DFT results

Within r2SCAN+rVV10, the reaction Si-N-H* + AlMe3 → Si-N-AlMe2* + CH4 (next cycle's ligand exchange; following N-H* + SiCl4 → N-SiCl3* + HCl and then N-SiCl3* + NH3 → N-SiCl2(NH2)* + HCl and then N-SiCl2(NH2)* + NH3 → N-SiCl(NH2)2* + HCl and then N-SiCl(NH2)2* + NH3 → N-Si(NH2)3* + HCl; the grafted Si is bonded to one NH of the surface) on β-Si3N4(0001) with 6.0 NH2 and 6.0 NH per nm² (1.50 nm² cell) (remark: charges from the smooth valence density) is found to have a Bader charge QB (reacting N, TS) of -1.83 e, a Bader charge QB (reacting H, TS) of 0.34 e, a Bader charge QB (reacting Al, TS) of 2.32 e and a Bader charge QB (reacting C, TS) of -0.54 e.